First-principles data

crystal	symmetry	method	result
CsNa2Sn2Cl7	Imm2	r²SCAN+rVV10	electron density of states mass 1.4 m_e; effective density of conduction states at 300 K 4.1e+19 per cm³; distance to the next conduction band 0.21 eV; hole mass 0.35 m_e; hole density of states mass 0.92 m_e; effective density of valence states at 300 K 2.2e+19 per cm³
Ni1 Pd1 Sc1 Sn1	No. 216	r2SCAN	electrons per atom (filled shells, Sc 3d) 1.9; band centre from the Fermi level (filled shells, Sc 3d) -2.57 eV; electrons per atom (filled shells, Ni 3d) 9.0; band centre from the Fermi level (filled shells, Ni 3d) -1.71 eV; electrons per atom (filled shells, Pd 4d) 9.3; band centre from the Fermi level (filled shells, Pd 4d) -3.78 eV
Cr1 Ga1 Mn6 N2	No. 123	r2SCAN	nearest neighbours (Mn–N) 1.94 Å; nearest neighbours (Mn–Ga) 2.79 Å; nearest neighbours (Cr–Mn) 2.81 Å
Ag1 Ba1 P1	No. 109	r²SCAN+rVV10	mean electron mass 0.13 m_e
Sc3WFe8	R3m	r2SCAN	states at the Fermi level per eV per atom of its element (Sc 3d) 0.27; states at the Fermi level per eV per atom of its element (W 5d) 1.15; states at the Fermi level per eV per atom of its element (Fe 3d) 0.42
I1 La5 Pb3	No. 193	r2SCAN	reflectance (450 nm) 42 %; reflectance (550 nm) 48 %; reflectance (633 nm) 46 %; reflectance (650 nm) 45 %
Cu1 In1 Mg1 Ti1	No. 99	r2SCAN	interband ε2 (0.5 eV) 43; interband ε2 (0.75 eV) 38; interband ε2 (1 eV) 33; interband ε2 (1.25 eV) 24; interband ε2 (1.5 eV) 20; interband ε2 (2 eV) 26
Sr2PtAl7	P-4m2	r2SCAN	interband ε2 (3 eV) 15; interband ε2 (5 eV) 4.7